- clean Rh(111) surface, Cl atom (bonded to 3 Rh of the surface; one of 2 alike) of the adsorbed product of the step SiH2Cl* → SiH2* + Cl* (earlier: SiH2Cl2 dissociates at its bond to Cl), coverage 1.01 per nm²: PBEsol ΔSCF on r²SCAN+rVV10 geometries (remark: not checked against measurements; the product may have lower forms) Cl 2p3/2 binding energy shift relative to Cl bonded to Si in gas-phase SiH2Cl2 (work function of the adsorbate-free surface added) -2.51 eV
- MoBr4 adsorbate on the Si termination of Mo3Si(110) with an existing N(CH3)2 adlayer (3.7 N(CH3)2 nm⁻²), 1.35 nm² cell: rev-vdW-DF2 (remark: the layer rearranges into a higher form than its reference, and a lower one may exist; the search may have missed a lower arrangement of the layer) smallest bond length between Mo of the adsorbate and Si of the surface 2.50 Å, shortest adsorbate-surface Mo-Mo bond length 2.82 Å, smallest bond length between Br of the adsorbate and Mo of the surface 2.59 Å, smallest bond length between Br of the adsorbate and Si of the surface 2.77 Å, longest Mo-Br bond length in the adsorbate 2.75 Å
- substrate-free Hf0.5Zr0.5O2 film with a thickness of 6 cation layers, cut parallel to the (001) plane of the polar Pca21 crystal, polar axis c, Hf and Zr in alternate planes, 1×2 cell, with 2 × (OH⁻ added on the positive face and H⁺ added on the negative face), doped with 1 La for Hf and 1 F for O per 53 Å² cell, dopants in the outermost cation layer at the polarization's positive face: r²SCAN on r²SCAN+rVV10 geometries (remark: not checked against measurements) La dopant solution energy vs. hexagonal La2O3 and HF taken in and monoclinic HfO2 and H2O expelled -2.356 eV per La
- OH-on-Al, H-on-N terminated AlN(10-10) at one adsorbate per top atom, etch step *NH + HF(g) → F (on 1 Al) + *NH-H (HF splitting its H-F bond), 0.93 nm² cell: HSE06-D3(BJ)//r²SCAN+rVV10 (remark: not checked against measurements; the surface is metastable, as it has a lower form) activation energy E_a, referenced to the adsorbed state 1.95 eV, energy of the transition state relative to the isolated reactants 1.22 eV, reverse activation barrier, E_a,rev 0.28 eV
- the first transition state in the aqueous cleavage of the W-N bond of WO2(OH)-NHWO2OH (a cluster model of the oxidised surface of a nitride of W) by HF with H3O⁺, 3 further explicit waters, etchant at 1 mol/L, its parts already together, a path on which the metal first binds the new group; at this point: W-F forms and H transfer: B3LYP-D4/C-PCM distance between the central W and the leaving N 2.193 Å, absolute value of the imaginary frequency 169 cm⁻¹, interatomic distance r(W-F) for the developing bond 2.297 Å, ∠(incoming group···central atom–leaving group) 86 deg
- HfZrO4 [Pc], Ti_Hf–La_Hf complex, polar orthorhombic phase, Hf and Zr in alternate (001) planes, charge 0, spin 1/2, about C1 symmetry: PBEsol on HSE06 geometries (remark: a lower, rearranged state exists) summed spin population Σρ(Hf) -0.01 electrons, summed spin population Σρ(La) 0.01 electrons, summed spin population Σρ(O) 1.03 electrons, summed spin population Σρ(Ti) -0.02 electrons, summed spin population Σρ(Zr) -0.01 electrons
- amorphous In-Ga-Zn oxide (In:Ga:Zn = 1:1:4), In atom (bonded to 6 O; 3.89 Å from the defect) at an O vacancy holding two H (charge 0; as two H on metals; the missing O was bonded to 2 In and 2 Zn; nearest metals In at 2.0 Å, Zn at 2.1 Å, Zn at 2.2 Å, In at 2.9 Å and Ga at 3.1 Å): LAK on r²SCAN geometries (remark: such values missed their lab check, which had only other elements; a learned potential made the glass) C_Q(¹¹⁵In) 168 MHz
- clean GaN(10-10) surface after uptake of 4.1 Cl atoms/nm², reaction HCl(g) → Cl(surface) + 1/2 H2(g), 0.99 nm² cell: r²SCAN+rVV10 (remark: not checked against measurements) integral reaction energy at this coverage, averaged from zero coverage -0.65 eV
- Sn adatom on Nb(110): r²SCAN+rVV10 nearest Nb neighbor distance at the minimum-energy binding site 2.80 Å, height above the topmost atom of the clean surface at the most stable adsorption site 2.18 Å, q_Bader at the most stable adsorption site -0.41 e, adatom local spin magnetic moment, magnitude, by Hirshfeld analysis at the energetically most favorable site 0.00 μ_B
- diamond-cubic Ge, O_i–Bi_Ge complex, net spin 1 μB at charge 0 and 0 μB at charge -1: DD-r²SCAN (remark: one charge is never the lowest (negative U); the pair isn't bound at some charges) (-1/0) CTL above the VBM 0.34 eV, (-1/0) CTL below the CBM 0.37 eV
- Mo-N bond breaking by aqueous HF etchant on surface-oxidized Mo nitride (surface cluster model MoO2(OH)-NHMoO2OH), 3 further explicit waters, etchant at 1 mol/L, a path on which the metal first binds the new group: ωB97M-V/C-PCM//B3LYP-D4 (remark: this method missed its lab check; the change with temperature is unreliable; the metal has fewer neighbors than in many solids, so may react far more easily than its film; the metal may hold too few waters; ωB97M-V's barriers on metals are below measured ones; forms with a further bridge, which can be much lower, were left out) log10 k (Eyring, per bond, k in s⁻¹, 80 °C, 1 M etchant) 10.2
- diamond (C), Pt_C defect, net spin 2 μB at charge 0 and 3 μB at charge -1, in a metastable form at charge 0: HSE06 total mass-weighted distortion ΔQ (0/-1) 1.15 amu^½ Å, largest atom displacement on changing charge state, 0/-1 0.10 Å
- 4H-SiC, P_Si–Be_Si complex, 4H polytype, charge 0, C1 symmetry: r2SCAN mean separation of the defect's phosphorus atom from 4 neighbouring carbon atoms 1.819 Å, mean separation of the defect's beryllium atom from 3 neighbouring carbon atoms 1.841 Å, total magnetic moment (spin contribution) 1 μ_B
- N penetration into Mo(100), the most weakly bound atom of an adsorbed layer of 10.1 N atoms/nm² (8 per cell), with the others left on the surface, from its most stable site up to 2.15 Å deep to that 2.15 to 4.3 Å deep: RPBE + harmonic transition-state theory on rescaled rev-vdW-DF2 geometries and vibrations (remark: not checked against measurements) log₁₀[k(200 °C)/s⁻¹] -5.3, log₁₀[k(300 °C)/s⁻¹] -2.2, log₁₀[k(400 °C)/s⁻¹] 0.1
- reaction Al(Me-amd)Cl2* → Al(Me-amd)Cl* + Cl* on Al-terminated Ni2Al3(10-11), Me-amd: N,N'-dimethylacetamidinate: RPBE//rev-vdW-DF2 (remark: this method puts whole depositions too far uphill) reaction energy with each species adsorbed separately -0.68 eV
- single Al adatom at a B-type step on Al(111) with Zn in every other edge site: transition-state theory on PBEsol with r²SCAN+rVV10's prefactor (remark: the same calculation in r2SCAN+rVV10 missed its lab check on barriers; the adatom is metastable, as it's lower once it enters or rearranges the surface; the added element's arrangement is assumed; the prefactor is assumed, and may be tenfold off) exchange rate per path for step descent at 25 °C 1.2e+09 s⁻¹, exchange rate per path for step descent at 100 °C 6e+09 s⁻¹, exchange rate per path for step descent at 250 °C 3.7e+10 s⁻¹, exchange rate per path for step descent at 400 °C 1e+11 s⁻¹
- amorphous In-Zn oxide (In:Zn = 1:2), Zn atom (bonded to 4 O at 1.92 to 2.03 Å), defect-free, quenched sample 4: HSE06 on r²SCAN geometries (remark: such values missed their lab check; a learned potential made the glass) ⁶⁷Zn NQCC (C_Q) 20.7 MHz
- H_i near the SiO2/GaN(1-100) interface, 3.3 Å into the amorphous SiO2 from interface 1, bonded to 1 O at charge +1, bonded to 1 Si at charge -1: TASK (remark: one site in one model; its depth differs with its charge; the same calculation in HSE06 missed its lab check) E_t − E_v (+1/-1), GaN 2.62 eV
- alpha-cristobalite SiO2 (101) surface carrying 4.9 × 10¹⁴ single silanols/cm², band of the O-H stretch of hydrogen-bonded OH bonded to Si (the higher in wavenumber of 2 such; one mode per cell) at the reacting site before the step Ge-O-H* + HfCl4 → Ge-O-HfCl3* + HCl (earlier: GeCl4 binds at O-H and loses Cl as HCl, then H2O replaces the grafted group's Cl with OH, releasing HCl (three times)), 1.6 nm² cell: rev-vdW-DF2 (remark: such values missed their lab check in r2SCAN+rVV10) harmonic frequency 3468 cm⁻¹
- hexagonal La2O3, V_La–N_O complex, charge -3, spin 1/2, on the O site with 6 La at a mean 2.73 Å, about C1 symmetry, nucleus: O with 4 La at 2.35 to 2.46 Å, 4.32 Å from the atom with the most spin: r²SCAN on HSE06 geometries (remark: in a test radical the isotropic part was over 25% off the all-electron value) isotropic ¹⁷O HFCC -1.01 MHz, ¹⁷O anisotropic hfi parameter (A∥ − a)/2 -0.66 MHz
- pristine (-111) facet of m-HfO2, surface Hf atom (bonded to 5 O, and to O of the adsorbate; 1.1 Å below the adsorbate-free surface's top heavy atom) beside intact adsorbed CF3COOH, coverage 0.76 per nm²: r²SCAN ΔSCF on r²SCAN+rVV10 geometries (remark: its lab check passed, but had no case like this; at best metastable, as a reacted form is lower; a bond of the surface opens; less sure for a transition metal in a compound) Hf 4f7/2 relative binding energy (substrate line set to zero) -0.04 eV, initial-state contribution to the substrate-referenced hafnium 4f7/2 binding-energy shift -0.21 eV, Hf 4f7/2 XPS shift due to final-state effects, measured from the substrate's own peak 0.17 eV
- clean Co(0001) surface, Si atom (in SiH; bonded to H, and to 3 Co of the surface) of the adsorbed product of the step SiH2* → SiH* + H* (earlier: SiH4 dissociates at its bond to H, then the fragment gives H to the face), coverage 1.19 per nm²: RPBE ΔSCF on r²SCAN+rVV10 geometries (remark: its lab check passed, but had no case like this; the product may have lower forms) BE(Si 2p3/2) relative to the Fermi edge with single-line experimental calibration 99.14 eV
- the reaction Ir(acac)(CO)2* → Ir(CO)2* + acac* on Ir(211) precovered with 7.7 CO per nm², 1.82 nm² cell, acac: acetylacetonate: harmonic transition-state theory on rev-vdW-DF2 (remark: this method missed its lab check on clean surfaces' barriers; may be too fast, as any rise to the separated fragments isn't counted) log10 of the reactive sticking coefficient at 300 °C, neglecting site blocking by the layer 0.0
- the aqueous cleavage of the Si-H bond of SiH(SiH3)F-H (a cluster model of silicon) by F⁻, 3 further explicit waters, etchant at 1 mol/L, associative path: ωB97M-V/SMD//B3LYP-D4 (remark: this method missed its lab check) Gibbs energy change ΔG for forming the prereaction complex from the separated reactants at 25 °C 25.4 kJ mol⁻¹, Gibbs free energy of the intermediate (adduct) relative to the separated reactants at 25 °C -1.0 kJ mol⁻¹, free energy of the second transition state (Si–H bond breaking and hydrogen transfer) with respect to the isolated reactants at 25 °C 91.0 kJ mol⁻¹, product-complex free energy at 25 °C, referenced to the free reactants -79.3 kJ mol⁻¹
- amorphous Ga-Zn oxide (Ga:Zn = 1:1), Ga atom (bonded to 4 O; 2.16 Å from the defect) at an O vacancy (charge +2; the missing O was bonded to 2 Ga and 1 Zn; nearest metals Zn at 1.6 Å, Ga at 2.2 Å, Ga at 2.6 Å, Zn at 3.2 Å and Ga at 3.3 Å): LAK on r²SCAN geometries (remark: such values missed their lab check; a learned potential made the glass; includes a lasting rearrangement of the glass) C_Q (e²qQ/h) of ⁷¹Ga 21.1 MHz
- Mg3CdTe4 [P-43m], Sb_Mg defect, an ordered alloy: G₀W₀@r²SCAN + r²SCAN+rVV10 relaxation energies (remark: spin-orbit coupling matters here, and is left out; a charge may not be stable; the host's gap may be too narrow; not converged with the cell's size; not checked against measurements) (+1/+2) CTL above the VBM 0.48 eV
- C on Si's site near the interface of nitrided SiO2 on the polar faces of 4H-SiC, 0.7 Å into the 4H-SiC from interface 1, the Si face, (0001), of 4H-SiC against nitrided SiO2, at a site bonded to 3 C + 1 N: HSE06 (remark: one site in one model; this method missed its lab check) Fermi level above the 4H-SiC VBM at which charge states +1 and 0 have equal formation energy 0.36 eV, thermodynamic charge-transition level ε(+1/0) below the conduction-band minimum of 4H-SiC 2.77 eV, E_t − E_v (+1/0), a-SiO2 2.91 eV, (+1/0) charge transition level below the CBM of amorphous SiO2 4.56 eV, Fermi level above the 4H-SiC VBM at which charge states 0 and -2 have equal formation energy 3.12 eV, thermodynamic charge-transition level ε(0/-2) below the conduction-band minimum of 4H-SiC 0.02 eV
- a-In-Zn-O (cation ratio In:Zn = 2:1), O atom (bonded to 3 In and 1 Zn at 2.13 to 2.30 Å), defect-free, quenched sample 3: HSE06 on r²SCAN geometries (remark: such values missed their lab check; a learned potential made the glass) ¹⁷O C_Q 2.84 MHz
- zero-bias junction of w-Al0.86Sc0.14N(0001) with Nb-terminated NbN(111) on both sides, 8 cation planes thick, ordered alloy with zigzag chains of the rarer cation, rock-salt NbN strained to fit the film, abrupt single-domain model, at the interface that the polarization points toward: r²SCAN+rVV10 (remark: not checked against measurements) areal density of N(film)–Nb(electrode) contacts 1.6 per nm², closest N(film)···Nb(electrode) contact 2.40 Å, mean separation of film N and electrode Nb atoms in contact across the interface 2.40 Å, areal density of Al(film)–Nb(electrode) contacts 18.1 per nm², closest Al(film)···Nb(electrode) contact 2.78 Å, mean separation of film Al and electrode Nb atoms in contact across the interface 2.99 Å
- rutile GeO2 [P42/mnm], Hg on Ge's site, net spin 1 μB at charge +1 and 2 μB at charge 0: DD-r²SCAN (remark: such values missed their lab check) relaxation energy in charge state +1, from the equilibrium geometry of charge state 0 0.88 eV, Huang–Rhys factor in charge state +1, starting from the geometry of charge state 0 13, effective mode energy in charge state +1, one-dimensional +1/0 configuration coordinate 60 meV, relaxation energy in charge state 0, from the equilibrium geometry of charge state +1 1.02 eV, Huang–Rhys factor in charge state 0, starting from the geometry of charge state +1 15, effective mode energy in charge state 0, one-dimensional +1/0 configuration coordinate 62 meV
- a free-standing (211) film of 5 cation layers cut from antipolar orthorhombic (Pbca) ZrO2, indexed on a 10.1 × 5.3 × 5.1 Å cell, with 4 × (O replaced by 2 F) on each face per 91 Å² cell: r²SCAN+rVV10 (remark: not checked against measurements) mean Bader charge of the cations in cation layer 1, counted inward from the surface and averaged over the two faces 2.71 e, mean Bader charge of the cations in cation layer 2, counted inward from the surface and averaged over the two faces 2.68 e, mean Bader charge of the cations in cation layer 3, counted inward from the surface and averaged over the two faces 2.68 e
- a-Ga-Zn-O (cation ratio Ga:Zn = 5:1), Zn atom (bonded to 5 O; to 4 O without the defect; 2.51 Å from the defect) at interstitial H (charge -1; as a hydroxyl; nearest metals Ga at 2.4 Å, Zn at 2.5 Å, Zn at 2.5 Å, Ga at 2.6 Å and Ga at 2.7 Å): HSE06 on r²SCAN geometries (remark: such values missed their lab check; a learned potential made the glass; metals trap two of the electrons; includes a lasting rearrangement of the glass) ⁶⁷Zn NQCC (C_Q) -27.6 MHz